First-principles data

| crystal | system | theory | height of H above the clean surface's top atoms [Å] | distance from H to the nearest Si [Å] | distance from H to the nearest Zr [Å] | distance from H to the nearest other H of the layer [Å] | Bader charge of H [e] |
|---|---|---|---|---|---|---|---|
| transition state of hydrogen in-diffusion at the silicon-terminated ZrSi₂(021) surface | axes c < a < b, the most weakly bound atom of an adsorbed layer of 9.8 H atoms/nm² (6 per cell), with the others left on the surface, between its most stable site on the surface and that up to 2.58 Å deep | rev-vdW-DF2 | -2.53 | 1.73 | 1.92 | 3.67 | -0.50 |